Simulation summary

Calculations on a (001) thin film of germanium(IV) oxide (around 10 angstroms thick, outermost oxygen swapped out for selenium) with r2SCAN yield an electron affinity of 4.55 eV. With HSE06, we obtain for a (010) slab of Na2US3 (space group C2/m, monoclinic) (thickness t = 11.9 Å) an electron affinity of 3.28 eV. Calculations on the (010) surface of Sc3InGaN5 (space group Imm2) (6.8 Å film) with r2SCAN yield an electron affinity of 2.85 eV. Calculations on a (11-20) slab of Na2ScO6I (space group R-3, rhombohedral) (thickness t = 8.2 Å) with HISS yield an electron affinity of 4.94 eV. Calculations on a (110) slab of cubic caesium potassium antimonide (thickness t = 6.0 Å) with LAK yield an electron affinity of 1.91 eV. In the lab, CsK2Sb (Fm-3m) shows an electron affinity of 1.1 eV. Calculations on the (11-20) surface of MgLaCuP2 (space group P3m1) (8.2 Å film) with PBEsol yield an electron affinity of 2.97 eV. With HSE06, we obtain for a (11-20) slab of Ca3SeC3 (space group P-6m2, hexagonal) (thickness t = 8.1 Å) an electron affinity of 1.98 eV. With HSE06, we obtain for a (11-20) slab of ordered Cd0.6Hg0.4Se0.2Te0.8 (space group R3m, rhombohedral) (thickness t = 4.5 Å) an electron affinity of 3.36 eV. With r2SCAN+D3(BJ)-ATM, we obtain for a (100) slab of AgCd2AlSe4 (space group I-42m, tetragonal) (thickness t = 6.0 Å) an electron affinity of 4.42 eV. Calculations on the (110) surface of CaGaI3 (space group C2/m) (12.9 Å film) with r2SCAN yield an electron affinity of 2.62 eV. With LDA, we obtain for a (100) slab of CsNa2H3 (space group Immm, orthorhombic) (thickness t = 8.2 Å) an electron affinity of 1.57 eV. Calculations on the (110) surface of half-Heusler ZrNiGe (space group F-43m) (4.1 Å film) with HSEsol+SOC yield an electron affinity of 3.45 eV.